DFT results

Formula, System, Method, Zero-point correction to the activation barrier (from an intermediate) [eV], "Zero-point contribution to the reaction energy, products at infinite separation [eV]"
α-cristobalite SiO2(101) with 4.9 single silanols per nm², "reaction O-H* + O-Ta(NMe2)4* → (O)2Ta(NMe2)3* + HNMe2 (later ligand exchange; following O-H* + Ta(NMe2)5 → O-Ta(NMe2)4* + HNMe2; the grafted Ta is bonded to one O of the surface), 1.63 nm² cell", r²SCAN+rVV10, 0.00, 0.00